DFT results

compound; symmetry; theory; cell parameter a [Å]; cell length b [Å]; unit-cell edge length c [Å]; calculated density [g/cm3]; average nearest-neighbor distance [Å]; mean interatomic distance between tin and its 2 nearest neighbouring atoms [Å]
Sc2Zn2Sn; C2/m; r2SCAN; 4.285; 13.52; 3.312; 5.876; 2.686; 2.759